We ran LDA on Zn/O co-substituted wurtzite Al0.75Sc0.25N (8.33% of cation sites Zn, 8.33% of anion sites O) (fully relaxed, single Al32Sc12Zn4N44O4 SQS) (remark: the same calculation in r2SCAN+rVV10 missed its lab check) and found that its in-plane optical dielectric constant (perpendicular to c) is 5.15 and its optical dielectric constant along the c-axis is 5.38.
When (Mg, Hf)-codoped w-AlN with Mg on 8.33% and Hf on 8.33% of cation sites ((0001) layer biaxially strained by -2%, one Al40Mg4Hf4N48 quasirandom cell, no configurational averaging) is calculated with LDA (remark: the same calculation in r2SCAN+rVV10 missed its lab check), the in-plane optical dielectric constant (perpendicular to c) is 4.79 and the optical dielectric constant along the c-axis is 5.09.